{"compound": "La2SbBr2", "space_group": "R-3m", "method": "r2SCAN+rVV10", "net moment [μB/atom]": 0.00}
{"compound": "Na2Cu3O6", "space_group": "C2/m", "method": "DFT-r2SCAN", "remark": "the magnetic order is undecided", "net moment [μB/atom]": 0.09}